[HSE06] Na5InF8 in C2/m, #12: formation energy = -2.80 eV per atom
[PET-OMat-S (machine-learned potential)] CuSnSiP3 in Cm, #8: formation energy = -0.10 eV per atom
[BEEF-vdW] Hf2S2SeTe in Cm, Cm order with 30% unlike pairs (remark: doubtful: it includes the strain energy of another functional's geometry): formation energy = -1.16 eV per atom
[r2SCAN+rVV10] PbSnSeTe in P63mc: formation energy = -0.28 eV per atom
[rev-vdW-DF2] W3Se5Te in Cm, #8: formation energy = -0.46 eV per atom
[r2SCAN] BiVO3 in R3c, #161: formation energy = -1.96 eV per atom
[r2SCAN] TiNb2Ru4Al in R-3m: formation energy = -0.65 eV per atom
[vdW-DF2] PdNiSi in P4/nmm, #129: formation energy = -0.41 eV per atom
[rev-vdW-DF2] SnWS2Se2 in P-3m1, #164: formation energy = -0.35 eV per atom
[mBEEF] Zr4RuPd in P4/mmm, #123 (remark: doubtful: it includes the strain energy of another functional's geometry): formation energy = -0.51 eV per atom
[PBEsol] CdHg3Zn4Te8 in P3m1, #156: formation energy = -0.28 eV per atom
[MS0] V2Pd3 in I4/mmm (remark: doubtful: it includes the strain energy of another functional's geometry): formation energy = -0.33 eV per atom
[revTPSS] LaCoC2 in P4/nmm, #129 (remark: doubtful: it includes the strain energy of another functional's geometry): formation energy = -0.16 eV per atom
[SevenNet-l3i5 (machine-learned potential)] CuSbF6 in Fm-3m, #225: formation energy = -2.06 eV per atom
[r2SCAN] NiGe in P6_3/mmc, #194: formation energy = -0.25 eV per atom
[r2SCAN+D3(BJ)] C6H14Fe2N4O4Te2 in P-1, #2: formation energy = -0.19 eV per atom
[TM] CuVF6 in R-3, #148: formation energy = -2.40 eV per atom
[WC] FeNi2Al3 in P4/mmm, #123 (remark: doubtful: it includes the strain energy of another functional's geometry): formation energy = -0.58 eV per atom
[PBEsol] Ca2CoO3 in C2/m, #12 (remark: not the ground state): formation energy = -2.16 eV per atom
[HSE06] CdZn3Te4 in P-4m2, #115 (remark: doubtful: it includes the strain energy of another functional's geometry): formation energy = -0.59 eV per atom
[HSE06] PdCu4Ni2 in P-1, #2: formation energy = 0.04 eV per atom
[PBEsol] Nb3Co4Ge4 in Immm: formation energy = -0.44 eV per atom
[PET-OMat-S (machine-learned potential)] Eu2Zn2GeSn in P-6m2, #187: formation energy = -0.55 eV per atom
[MACE-MPA-0+D3(BJ) (machine-learned potential)] MgZnAl4O8 in Amm2, #38: formation energy = -2.91 eV per atom